First-principles data

Formula & Theory & Remark & Result \\
\hline
aluminum-doped zinc-blende SiC (N_Al = 10^19.2 cm⁻³, T_growth = 2200 °C, anion share = 1) & VASP (PBEsol) & - & log10 hole carrier concentration (cm-3) 19.08; log₁₀ solid solubility (cm⁻³) 20.74; supersaturation of the dopant -0.960 eV \\
ZnTe:Li ([Li] = 10^16.8 cm⁻³, growth temperature 1000 °C, anion share 0.98) & VASP (PBEsol with hybrid band edges) & - & log10 hole carrier concentration (cm-3) 17.89; log10 of the compensating charge density in e/cm³ 15.74; supersaturation of the dopant -1.07 eV \\
SnS doped with sodium (10^20.4 cm⁻³) and antimony (10^20.4 cm⁻³) and annealed at 275 °C following growth at 700 °C in 10^−2.5 bar of hydrogen with anion share 1 & VASP (PBEsol with hybrid band edges) & hydrogen from H2 or its compound with the anion, whichever gives it the lower chemical potential & log10 hole carrier concentration (cm-3) 19.89; acceptor energy level 0.00140 eV; log₁₀ solid solubility (cm⁻³) 20.74; supersaturation of the dopant -0.104 eV \\
silicon containing 10^20.15 gallium atoms per cm³, grown in a 10^−1 bar hydrogen atmosphere at 520 °C and then heat-treated at 300 °C & VASP (PBEsol with hybrid band edges) & - & log10 hole carrier concentration (cm-3) 20.09; acceptor energy level 0.0431 eV; log10 of the compensating charge density in e/cm³ 18.76; supersaturation of the dopant 0.638 eV \\
SnSe:Ag ([Ag] = 10^20 cm⁻³, growth temperature 700 °C, anion share 1) & our DFT code (r2SCAN) & - & log10 hole carrier concentration (cm-3) 20.44; log10 of the compensating charge density in e/cm³ 16.57; supersaturation of the dopant -0.0394 eV \\
WS2–MoS2 alloy (5% MoS2) doped with Nb to 10^20.6 cm⁻³ and grown at 900 °C at anion share 0.87 & VASP (PBEsol with hybrid band edges) & - & log10 hole carrier concentration (cm-3) 20.60; supersaturation of the dopant 0.143 eV \\
MoS2 doped to 10^18.5 cm⁻³ with tantalum, grown at 1100 °C in 10^−4 bar of hydrogen with the anion chemical potential a fraction 1 of the way from the anion-poor to the anion-rich limit, and subsequently annealed at 675 °C & our DFT code (r2SCAN) & hydrogen from H2 or its compound with the anion, whichever gives it the lower chemical potential & log10 hole carrier concentration (cm-3) 18.02; log₁₀ solid solubility (cm⁻³) 20.65; supersaturation of the dopant -1.08 eV \\
ZnSe:Li ([Li] = 10^17.05 cm⁻³, growth temperature 720 °C, anion share 1) & our DFT code (r2SCAN) & - & log10 hole carrier concentration (cm-3) 17.24; acceptor energy level 0.0820 eV; log10 of the compensating charge density in e/cm³ 13.31; supersaturation of the dopant -0.995 eV \\
WSe2:Nb ([Nb] = 10^20.7 cm⁻³, growth temperature 700 °C, anion share 0.6) & VASP (PBEsol with hybrid band edges) & - & log10 hole carrier concentration (cm-3) 20.70; log₁₀ solid solubility (cm⁻³) 20.46; supersaturation of the dopant 0.117 eV \\
Al-doped Si (10^19 cm⁻³) grown at 1000 °C & VASP (PBEsol with hybrid band edges) & - & log10 hole carrier concentration (cm-3) 19.00; acceptor energy level 0.0327 eV; supersaturation of the dopant -0.0620 eV \\
ZnTe–CdTe alloy (40% CdTe) doped with Li to 10^17.25 cm⁻³ and grown at 620 °C at anion share 1 & our DFT code (r2SCAN) & - & log10 hole carrier concentration (cm-3) 18.31; acceptor energy level 0.0467 eV; log10 of the compensating charge density in e/cm³ 12.51; supersaturation of the dopant -0.825 eV \\
WS2:Nb ([Nb] = 10^20.6 cm⁻³, growth temperature 1100 °C, anion share 0.8) & VASP (PBEsol with hybrid band edges) & - & log10 hole carrier concentration (cm-3) 20.60; log₁₀ solid solubility (cm⁻³) 20.50; supersaturation of the dopant 0.0667 eV \\
GaAs doped to 10^19.3 cm⁻³ with beryllium, grown at 1000 °C in 10^−1 bar of hydrogen with the anion chemical potential a fraction 0.5 of the way from the anion-poor to the anion-rich limit, and subsequently annealed at 475 °C & our DFT code (r2SCAN) & - & log10 hole carrier concentration (cm-3) 19.30; log10 of the compensating charge density in e/cm³ 14; log₁₀ solid solubility (cm⁻³) 20.77; supersaturation of the dopant -0.866 eV \\
GaSb, doped with 10^19.3 cm⁻³ Zn, grown at 600 °C with anion share 0.7 and 10^−1 bar of hydrogen, annealed at 450 °C & VASP (PBEsol) & - & log10 hole carrier concentration (cm-3) 19.42; log10 of the compensating charge density in e/cm³ 13.87; supersaturation of the dopant -0.696 eV \\
575 °C-annealed BP with a BAs content of 40% and beryllium doping of 10^18.92 cm⁻³ (growth conditions: 900 °C, anion share 0, 10^−3 bar hydrogen) & VASP (PBEsol with hybrid band edges) & - & log10 hole carrier concentration (cm-3) 18.77; log10 of the compensating charge density in e/cm³ 13.39; supersaturation of the dopant 0.0965 eV \\
900 °C-grown Si_(1−x)Ge_x:Ga (x = 8%, Ga concentration 10^19.8 cm⁻³) & VASP (PBEsol with hybrid band edges) & - & log10 hole carrier concentration (cm-3) 19.80; acceptor energy level 0.0403 eV; supersaturation of the dopant 0.0933 eV \\
ZnTe:P ([P] = 10^16.6 cm⁻³, growth temperature 700 °C, anion share 0.3) & VASP (PBEsol) & - & log10 hole carrier concentration (cm-3) 17.66; acceptor energy level 0.0447 eV; supersaturation of the dopant -1.02 eV \\
GaP:C ([C] = 10^17 cm⁻³, growth temperature 950 °C, anion share 0) & HSE (33% exact exchange) defect energies in mass action & - & log10 hole carrier concentration (cm-3) 16.98 \\
MoSe2:Nb ([Nb] = 10^19.7 cm⁻³, growth temperature 800 °C, anion share 1) & VASP (PBEsol with hybrid band edges) & - & log10 hole carrier concentration (cm-3) 18.72; acceptor energy level 0.147 eV; supersaturation of the dopant -0.223 eV \\
diamond (C) synthesized at 1600 °C with boron doping at a level of 10^20.7 cm⁻³ & VASP (PBEsol with hybrid band edges) & - & log10 hole carrier concentration (cm-3) 20.70; log10 of the compensating charge density in e/cm³ 14.46; log₁₀ solid solubility (cm⁻³) 19.58; supersaturation of the dopant 1.02 eV \\
SnS:Na ([Na] = 10^19.85 cm⁻³, growth temperature 470 °C, anion share 0.5) & our DFT code (r2SCAN) & - & log10 hole carrier concentration (cm-3) 19.90; log10 of the compensating charge density in e/cm³ 14.37; log₁₀ solid solubility (cm⁻³) 20.41; supersaturation of the dopant -0.214 eV \\
GaAs with 30% AlAs, doped with 10^19.65 cm⁻³ Be, grown at 850 °C with anion share 0.5 & our DFT code (r2SCAN) & - & log10 hole carrier concentration (cm-3) 19.65; acceptor energy level 0.0315 eV; supersaturation of the dopant -0.362 eV \\
CuI doped with zinc (10^16.4 cm⁻³) and silver (10^18.4 cm⁻³) and annealed at 200 °C following growth at 200 °C in 10^−3 bar of hydrogen with anion share 1 & VASP (PBEsol with hybrid band edges) & hydrogen from H2 or its compound with the anion, whichever gives it the lower chemical potential & log10 hole carrier concentration (cm-3) 19.03; log10 of the compensating charge density in e/cm³ 16.1; supersaturation of the dopant -0.260 eV \\
CuI–CuBr alloy (40% CuBr) doped with Li to 10^18 cm⁻³ and grown at 350 °C at anion share 1 & VASP (PBEsol with hybrid band edges) & - & log10 hole carrier concentration (cm-3) 18.81; acceptor energy level 0.185 eV \\